With hybrid DFT (HSE06), we obtain for a (001) film of TiO2 (about 9 Å thick, with Se for the outermost O) an ionization energy of 7.3 eV. With revTPSS, we obtain for the (111) surface of cubic Ag2O (space group Pn-3m) (11.1 Å film) an ionization energy of 4.9 eV. Calculations on a free-standing 2D crystal of TaIrS<sub>4</sub> (space group #31) (2-layer slab) with PBE+D3(BJ) (remark: doubtful) yield an ionization energy of 5.6 eV. Calculations on CdSnS<sub>3</sub>(11-20) (space group #148) (6.6 Å thin film) with DFT (PBEsol) yield an ionization energy of 6.3 eV.